Simulation summary

Re at the Σ11 (332)[1-10] symmetric tilt grain boundary in bcc Mo, substituting on the most open Mo site, one solute atom per 0.93 nm² by DFT-r2SCAN (remark: this method missed its lab check) → E<sub>seg</sub> relative to a substitutional site in bulk Mo (negative if bound) 0.02 eV